DFT results

With r2SCAN, we obtain for a (110)-oriented surface of Sr4YTe5 in I4/m (14.5 Å slab) a surface energy of 0.5 J/m².
Calculations on the (110) surface of Mg5Ni in P4/mmm (8.8 Å film) with r²SCAN+rVV10 yield a surface energy of 1.0 J/m².
With r2SCAN, we obtain for a (11-20)-oriented surface of Cd2Hg3S2Te3 in R3m (8.8 Å slab) a surface energy of 0.2 J/m².
Calculations on a (101)-oriented surface of Ti5RhCo4 in P4/mmm (11.5 Å slab) with BEEF-vdW (remark: doubtful: it includes the strain energy of another functional's geometry) yield a surface energy of 2.5 J/m².
With OFR2, we obtain for the (100) surface of SrPd2InSi in P4/nmm (8.7 Å film) (remark: doubtful: it includes the strain energy of another functional's geometry) a surface energy of 1.0 J/m².
With PBEsol+D3, we obtain for the (100) surface of Ag2S3 in Fdd2 (12.0 Å film) (remark: doubtful: it includes the strain energy of another functional's geometry) a surface energy of 0.6 J/m².
Calculations on a (100)-oriented surface of PtIn5 in P21/m (4.2 Å slab) with r2SCAN yield a surface energy of 0.6 J/m².
Calculations on a (010)-oriented surface of MnFeGe in Pmmn (9.4 Å slab) with HSE12s (remark: doubtful: it includes the strain energy of another functional's geometry) yield a surface energy of 1.0 J/m².
Calculations on a (10-10)-oriented surface of Ra2SrPo3 in P-3m1 (17.4 Å slab) with HISS (remark: doubtful: it includes the strain energy of another functional's geometry) yield a surface energy of 0.6 J/m².
Calculations on a (001)-oriented surface of Ti6CN3 in P21/m (8.3 Å slab) with PBEsol yield a surface energy of 2.7 J/m².
Calculations on a (010)-oriented surface of PtAu4Ag in Cmc21 (22.1 Å slab) with r2SCAN (remark: doubtful: the cells may differ in a second way, such as a distortion that only some of them made, so their differences needn't come from the stated change) yield a surface energy of 1.1 J/m².
Calculations on a (110)-oriented surface of Bi3Te2Se2 in C2/m (8.3 Å slab) with rVV10 (remark: doubtful: it includes the strain energy of another functional's geometry) yield a surface energy of 0.4 J/m².
With MACE-MPA-0 (machine-learned potential), we obtain for the (100) surface of NbPt6Ni2 in C2/m (22.0 Å film) a surface energy of 1.8 J/m².
With r2SCAN, we obtain for a (100)-oriented surface of RuCoNiAl in I-4m2 (5.4 Å slab) (remark: doubtful: it includes the strain energy of another functional's geometry) a surface energy of 2.3 J/m².
Calculations on a (001)-oriented surface of LaPtGe2 in Cmcm (11.0 Å slab) with rev-vdW-DF2 (remark: doubtful: it includes the strain energy of another functional's geometry) yield a surface energy of 1.1 J/m².
With r2SCAN, we obtain for a (110)-oriented surface of Mg5La2Y in I4/mmm (5.2 Å slab) a surface energy of 0.8 J/m².
Calculations on a (110)-oriented surface of Mg5Pd4Sn in P4/mmm (4.4 Å slab) with PBEsol yield a surface energy of 1.1 J/m².
Calculations on the (11-20) surface of CsO3Br in R3m (12.9 Å film) with HSE06 yield a surface energy of 0.1 J/m².
Calculations on a (100)-oriented surface of Mg2HgZnS4 in I-42m (8.5 Å slab) with r2SCAN yield a surface energy of 1.0 J/m².
Calculations on the (001) surface of Ca2BN2F in Pnma (9.9 Å film) with r2SCAN yield a surface energy of 0.9 J/m².
Calculations on a (010)-oriented surface of FeCo3Pd3 in Imm2 (7.1 Å slab) with PBEsol yield a surface energy of 2.3 J/m².
With HSE06, we obtain for the (110) surface of La4As2TeS in Imma (9.2 Å film) (remark: doubtful: it includes the strain energy of another functional's geometry) a surface energy of 0.5 J/m².
Calculations on a (001)-oriented surface of Fe2Al3 in I4/mmm (21.4 Å slab) with MEAM (force field) yield a surface energy of 1.3 J/m².
With r²SCAN+D3(BJ)-ATM, we obtain for a (100)-oriented surface of BaIr2Sn2 in P4/nmm (9.1 Å slab) a surface energy of 1.1 J/m².